{"compound": "P63mc phase of ZnO incorporating 1.2×10²¹ V atoms per cm³ in place of 2.78% of its Zn atoms", "system": "neutral dopants in a periodic supercell, undoped r2SCAN lattice parameters, without SOC", "method": "TASK on r2SCAN geometries", "remark": "not checked against measurements", "calculated mean position of the majority-spin V d level in the band gap with respect to the valence band top [eV]": 1.60, "calculated low-energy edge of the majority-spin vanadium d level in the forbidden gap, referenced to the valence band top [eV]": 1.59, "calculated E_top(V d, majority spin, in gap) − E_VBM [eV]": 1.62, "occupation of the majority-spin V d level in the band gap [%]": 100, "V weight of the majority-spin V d level in the band gap [%]": 81}
{"compound": "Si3Ge (P-4m2) with V on 2.08% of the Si sites (7.5×10²⁰ cm⁻³)", "system": "ordered alloy, periodic array of neutral dopants, site beside 2 Si and 2 Ge, at the undoped r2SCAN lattice, site symmetry mm2, no spin-orbit coupling", "method": "LAK on r2SCAN geometries", "remark": "not checked against measurements; another form is close in energy, and other methods may prefer it", "calculated mean position of the majority-spin V d level in the band gap with respect to the valence band top [eV]": 0.54, "calculated low-energy edge of the majority-spin vanadium d level in the forbidden gap, referenced to the valence band top [eV]": 0.44, "calculated E_top(V d, majority spin, in gap) − E_VBM [eV]": 0.60, "occupation of the majority-spin V d level in the band gap [%]": 0.0, "V weight of the majority-spin V d level in the band gap [%]": 86}